Q: What does r²SCAN+D3(BJ)-ATM give for the (0 0 1) ZrMgN2 surface [#62] (d_slab = 11.1 Å)?
A: The electron affinity χ is 1.8 eV.